{"formula": "Ti2RhPtPb2", "sg": "P-6m2, no. 187", "xc": "WC", "D(E) averaged from about 0.2 eV below to about 0.2 eV above EF [states/eV per atom]": 0.762}
{"formula": "TiRhAu", "sg": "C2/c", "case": "on the lattice of TiRhCu", "xc": "PET-OMat-S (machine-learned potential)", "remark": "without LO-TO splitting", "maximum zone-center phonon frequency (no LO-TO splitting) [cm⁻¹]": 289}
{"formula": "IrRh2Zn", "sg": "Cmmm, no. 65", "xc": "MACE-MPA-0 (machine-learned potential)", "softest optical mode frequency at q = 0 (negative if unstable) [cm⁻¹]": 77.27}
{"formula": "TaTiMo10", "sg": "P-1, no. 2", "xc": "r2SCAN+SOC", "mean atomic volume [Å³ per atom]": 15.8}
{"formula": "ordered MgTe0.25S0.75", "sg": "Cm, no. 8", "xc": "HSE06", "mean separation ⟨d⟩ between tellurium and its 4 closest neighbors [Å]": 2.706, "mean separation ⟨d⟩ between sulfur and its 4 closest neighbors [Å]": 2.488}
{"formula": "BiSb3S6", "sg": "Cm, no. 8", "case": "at 1 GPa", "xc": "optB86b-vdW", "calculated bandgap [eV]": 0.45}
{"formula": "KAsF6", "sg": "R-3", "case": "+3% uniaxial strain along [0001]", "xc": "mTASK", "calculated min. direct gap [eV]": 8.245}
{"formula": "Ga6P2As3Sb", "sg": "Pmm2, no. 25", "xc": "r2SCAN", "heat of formation [eV per atom]": -0.42}
{"formula": "Sc2Si", "sg": "Cmcm, no. 63", "xc": "OFR2", "D(E) averaged from about 0.2 eV below to about 0.2 eV above EF [states/eV per atom]": 0.558}
{"formula": "InGaAlN3", "sg": "Cm, no. 8", "xc": "r2SCAN", "mean distance d_avg of the 4 nearest atoms from the N site [Å]": 2.004}
{"formula": "YAuAgGa", "sg": "Imm2, no. 44", "xc": "PBEsol", "calculated bandgap [eV]": 0.00}
{"formula": "AlSb", "sg": "P4_2/mnm, no. 136", "xc": "sX-LDA", "calculated bandgap [eV]": 1.05, "experimental value": "AlSb (F-43m): band gap 1.6 eV (300 K)"}